At the r2SCAN level, tetragonal BaP2Pd2 (P4/mmm) shows a D_calc of 6.53 g/cm^3, an E_hull (compound itself excluded from the hull) of -6 meV atom⁻¹, an E_coh per atom of 4.31 eV/atom and a DOS at the Fermi level of 0.20 per eV per atom.
At the PBE level, hexagonal CuScTe2 (P63mc) shows a V/N of 26.4 Å^3/atom.
At the HSE06 level, monoclinic BaCa3O12Ti4 (Pm) shows a computed bandgap of 3.79 eV.
According to r2SCAN, trigonal CuLaP2Zn (P3m1) has a high-frequency dielectric constant of 16.02, a lowest optical phonon frequency at Γ of 74 cm-1 and a highest zone-centre phonon wavenumber with the longitudinal-optical (LO) correction of 339 cm-1.